Crystal & Symmetry & Functional & Result & measured \\
\hline
SrBrCl & #62 & r2SCAN+rVV10 & V/N 29 Å^3/atom & - \\
Co4ZnSi3 & R3 & r2SCAN & heat of formation -0.3 eV per atom & - \\
La2MgGeO6 & R-3 & HSE06 & theoretical band gap 6.1 eV & - \\
Ti6TlSb & #38 & r2SCAN & ρ 7.04 g/cc; E_hull (compound itself excluded from the hull) 15 meV/atom; cohesive energy (E_coh) 4.34 eV per atom; electronic density of states at the Fermi level N(E_F) 0.78 per eV per atom & - \\
Ca3SbP & #221 & DD-RSH-CAM with spin-orbit coupling & theoretical DD-RSH-CAM direct–fundamental gap difference E_g,dir − E_g 0.00 eV & - \\
(0001) BaBi2O6 surface & #162 & r2SCAN+rVV10 & E_surf 0.8 J/m2 & - \\
MnNi5 & #12 & r2SCAN & shear modulus of elasticity 94 GPa; elastic modulus 242 GPa & - \\
α-As2Te3 & - & G0W0 with spin-orbit coupling & theoretical band gap 0.6 eV & band gap 1.0 eV (monoclinic, 0 K) \\